revPBE gives Zr$_2$Mo$_3$N$_5$ [R$\bar{3}$m] (on the lattice of Ti3Zr2N5) a D(E) averaged from about 0.2 eV below to about 0.2 eV above E$_F$ of 0.465 states/eV per atom.

DFT (PBE) predicts that Ba2SnPbO6 [P4/mmm] (remark: doubtful) has a D(E) averaged from about 0.2 eV below to about 0.2 eV above E$_F$ of 0.077 states/eV per atom.

DFT (PBE) gives tetragonal neodymium nickel oxide Nd<sub>2</sub>NiO<sub>4</sub> [#139] (remark: not the ground state; doubtful) a D(E) averaged from about 0.2 eV below to about 0.2 eV above E$_F$ of 0.512 states/eV per atom and a degree of spin polarisation around E$_F$ of 49.26 %.

DFT (PBEsol) predicts that Na2ScBiSb [P4/nmm] (+2.4% biaxial strain in the (001) plane, other dimensions held) has a D(E) averaged from about 0.2 eV below to about 0.2 eV above E$_F$ of 0.881 states/eV per atom and a mean biaxial stress (tension positive) of 2.145 GPa.

r2SCAN+rVV10 gives WTiO$_4$ [I$\bar{4}$m2] (-2.25% biaxial strain in the (001) plane) a D(E) averaged from about 0.2 eV below to about 0.2 eV above E$_F$ of 0.247 states/eV per atom.

WC gives hexagonal close-packed zirconium a D(E) averaged from about 0.2 eV below to about 0.2 eV above E$_F$ of 1.028 states/eV per atom and an average band velocity magnitude at E$_F$ of 3.338 10⁵ m/s.

In the lab, PrO2 (Fm-3m) shows an ordered moment of 0.6 μB (for Pr, low temperature, approximate value). DFT (PBEsol) gives fluorite PrO$_2$ [Fm$\bar{3}$m] a D(E) averaged from about 0.2 eV below to about 0.2 eV above E$_F$ of 2.598 states/eV per atom, an average band velocity magnitude at E$_F$ of 0.467 10⁵ m/s, a degree of spin polarisation around E$_F$ of 100 % and a max. atomic spin moment m$_s$ of 1.126 μ_B.

TPSS predicts that TaSi4C5 [Cm] has a D(E) averaged from about 0.2 eV below to about 0.2 eV above E$_F$ of 0.304 states/eV per atom.

DFT (PBE) gives GaInNAs [P3m1] (+1% uniaxial strain along [0001]) a D(E) averaged from about 0.2 eV below to about 0.2 eV above E$_F$ of 0.113 states/eV per atom.

DFT (PBEsol) predicts that TaNbCo6 [P-6m2] has a D(E) averaged from about 0.2 eV below to about 0.2 eV above E$_F$ of 0.937 states/eV per atom.

PW91 gives hcp scandium [P6$_3$/mmc] (at 1.5 GPa) a D(E) averaged from about 0.2 eV below to about 0.2 eV above E$_F$ of 1.872 states/eV per atom and an average band velocity magnitude at E$_F$ of 2.516 10⁵ m/s.

DFT-LDA predicts that Li2AgPb [F-43m] has a D(E) averaged from about 0.2 eV below to about 0.2 eV above E$_F$ of 0.253 states/eV per atom, an average band velocity magnitude at E$_F$ of 10.58 10⁵ m/s, a modulus of rigidity (Hill average) of 21.28 GPa, a Hill-averaged Young's modulus of 56.44 GPa, a second-order elastic constant C$_{11}$ of 63.48 GPa and a second-order elastic constant C$_{12}$ of 49.43 GPa.

PBE+D3(BJ) gives Zr$_3$STe$_5$ [P3m1] (-1% biaxial strain in the (0001) plane) a D(E) averaged from about 0.2 eV below to about 0.2 eV above E$_F$ of 0.327 states/eV per atom, an E$_{strained}$ − E$_{unstrained}$ of 1.407 meV/atom and a mean biaxial stress (tension positive) of -0.859 GPa.

PBEsol+D3 gives Zn$_2$Ca [Imma] (at 3 GPa) a D(E) averaged from about 0.2 eV below to about 0.2 eV above E$_F$ of 0.500 states/eV per atom.

r2SCAN+D3(BJ) gives CdAg [Pm$\bar{3}$m] a D(E) averaged from about 0.2 eV below to about 0.2 eV above E$_F$ of 0.237 states/eV per atom and an average band velocity magnitude at E$_F$ of 16.16 10⁵ m/s.

DFT (PBEsol) gives LaRuBi$_2$O$_6$ [R3] a D(E) averaged from about 0.2 eV below to about 0.2 eV above E$_F$ of 0.468 states/eV per atom, a degree of spin polarisation around E$_F$ of -93.54 % and a max. atomic spin moment m$_s$ of 0.747 μ_B.

DFT-LDA predicts that MgSn2Cd2S5 [Imm2] (+1.6% biaxial strain in the (010) plane) has a D(E) averaged from about 0.2 eV below to about 0.2 eV above E$_F$ of 0.138 states/eV per atom, an E$_{strained}$ − E$_{unstrained}$ of 5.246 meV/atom and a mean biaxial stress (tension positive) of 2.448 GPa.

DFT (PBE) gives ordered Hf$_{0.25}$Ti$_{0.75}$N [P4/mmm] (+3% biaxial strain in the (100) plane) a D(E) averaged from about 0.2 eV below to about 0.2 eV above E$_F$ of 0.440 states/eV per atom, an E$_{strained}$ − E$_{unstrained}$ of 28.39 meV/atom and a mean biaxial stress (tension positive) of 14.32 GPa.

r2SCAN meta-GGA predicts that ZrHf$_2$N$_2$ [R3m] (remark: doubtful: the average over energy may be far from the value at the Fermi level itself, and can even change the other way) has a D(E) averaged from about 0.2 eV below to about 0.2 eV above E$_F$ of 0.305 states/eV per atom.

DFT (PBEsol) gives AlNi$_6$Pd [P4/mmm] (+1.6% biaxial strain in the (001) plane) a D(E) averaged from about 0.2 eV below to about 0.2 eV above E$_F$ of 1.297 states/eV per atom, a degree of spin polarisation around E$_F$ of -59.12 %, a max. atomic spin moment m$_s$ of 0.526 μ_B, an E$_{strained}$ − E$_{unstrained}$ of 3.447 meV/atom and a mean biaxial stress (tension positive) of 3.268 GPa.

DFT (PBEsol) predicts that TaHfSi$_4$ [F222] has a D(E) averaged from about 0.2 eV below to about 0.2 eV above E$_F$ of 0.218 states/eV per atom.

DFT (PBEsol) gives In$_3$Y$_2$Cd$_3$ [P$\bar{6}$m2] (on the lattice of Mg3Y2In3) a D(E) averaged from about 0.2 eV below to about 0.2 eV above E$_F$ of 0.568 states/eV per atom.

DFT (PBE) gives CoRuSi$_2$ [P2$_1$] (+1.2% shear strain between [010] and [100]) a D(E) averaged from about 0.2 eV below to about 0.2 eV above E$_F$ of 0.320 states/eV per atom, a degree of spin polarisation around E$_F$ of -19.91 % and a max. atomic spin moment m$_s$ of 0.826 μ_B.

DFT-LDA gives PbSiSe3 [R3m] (-1.6% biaxial strain in the (0001) plane) a D(E) averaged from about 0.2 eV below to about 0.2 eV above E$_F$ of 0.194 states/eV per atom.